Zn2Fe(001) (space group Cmcm), thickness t = 10.5 Å
functional: r2SCAN
density of states within about 0.2 eV of the Fermi level: 0.470 states/eV per atom
largest spin moment on one atom: 3.005 μB

Zn2CaSrSi2 (space group P-3m1), neutral calcium vacancy, 24-atom simulation cell
functional: PBEsol
density of states within about 0.4 eV of the Fermi level: 0.386 states/eV per atom

In2La6CO (space group Fm-3m), silicon substitutional on carbon, 1 out of 4
functional: HSE06
remark: doubtful
substitution energy: 1.01 eV

titanium digermanide (space group P6_222)
functional: PBEsol
density of states within about 0.2 eV of the Fermi level: 0.458 states/eV per atom